Computed values

We ran DFT-r2SCAN on Sb4Te2S (R-3m) and found that its bulk modulus is 20 GPa.
When Fe3AlSi2 (P4/mmm) is calculated with DFT-r2SCAN, the bulk modulus is 247 GPa.
When SrRu2O8 (R-3) is calculated with DFT-r2SCAN, the bulk modulus is 24 GPa.
We ran r2SCAN+rVV10 on K3Ge(OH)S3·H2O (P-1) and found that its bulk modulus is 23 GPa.
When PtIn15Se16S8 (Cm) is calculated with r2SCAN+rVV10, the bulk modulus is 18 GPa.
We ran r2SCAN+U on Y4Mo4O11 (Pbam) and found that its bulk modulus is 136 GPa.
We ran DFT-r2SCAN on Pu6HfO12 (R-3) and found that its bulk modulus is 162 GPa.
We ran DFT-r2SCAN on UHf2N4 (Cmcm) and found that its bulk modulus is 229 GPa.
We ran r2SCAN+rVV10 on CaMgPb (Pnma) and found that its bulk modulus is 42 GPa.
We ran r2SCAN+U on La3YCu28O48 (Fm-3) and found that its bulk modulus is 200 GPa.
We ran r2SCAN+rVV10 on AgHg2InS4 (I-4) and found that its bulk modulus is 63 GPa.
We ran r2SCAN+rVV10 on Nb3SeS3 (P2_1/m) and found that its bulk modulus is 94 GPa.
When LiCoAs (P4/nmm) is calculated with r2SCAN+rVV10, the bulk modulus is 77 GPa.
Measurements on RbVO3 (Pbcm) find a bulk modulus of 42.9 GPa (single crystal, isothermal, linear P-V fit, single-crystal XRD). We ran DFT-r2SCAN on RbVO3 (Pbcm) and found that its bulk modulus is 29 GPa.
When Y4PtS2 (Cmcm) is calculated with DFT-r2SCAN, the bulk modulus is 82 GPa.
When Ta5W (C2/m) is calculated with DFT-r2SCAN, the bulk modulus is 217 GPa.